Simulation summary

shorted capacitor of monoclinic (P21/c) ZrO2 (001) between O-ended RuO2(100) electrodes, 8 cation planes thick, clamped to the polar phase's lattice, twofold axis a along the polar phase's long axis, rutile RuO2 strained to fit the film, abrupt single-domain model, at the narrower of its two interfaces by r2SCAN+rVV10 (remark: not checked against measurements; an electrode reconstructed; the film reconstructed here) -> areal density of contacts from the film's Zr to the electrode's Ru 13.8 per nm², shortest length of contacts from the film's Zr to the electrode's Ru 2.79 Å, mean length of contacts from the film's Zr to the electrode's Ru 3.34 Å